Computed values

- cubic ordered Na₀.₇₅Li₀.₂₅F in Pm3̄m: PET-MAD-S 1.6 (machine-learned potential) (remark: doubtful: the cell and its end members may not have kept one structure) energy of mixing from LiF and NaF in the Fm-3m structure 50.82 meV/atom